{"formula": "tungsten(IV) sulfide (WS2)", "case": "S primary knock-on atom (PKA), 2H stacking, PKA with 3 bonded W, 150-atom cell, 0 K, lattice from r2SCAN+rVV10, launched along [-1 0.24 0.76 0.03] (38° from a bonded neighbour), path 0.9 Å from the S atom 3.0 Å in front, one trajectory with 20.6 eV recoil energy", "xc": "r2SCAN molecular dynamics", "ΔE_pot at 39.47 fs (relative to the pristine crystal) [eV]": 10.49, "ΔE_pot at 61.55 fs (relative to the pristine crystal) [eV]": 16.34, "ΔE_pot at 90.28 fs (relative to the pristine crystal) [eV]": 13.61, "ΔE_pot at 133.09 fs (relative to the pristine crystal) [eV]": 13.95, "ΔE_pot at 199.65 fs (relative to the pristine crystal) [eV]": 14.05, "ΔE_pot at 295.62 fs (relative to the pristine crystal) [eV]": 12.16}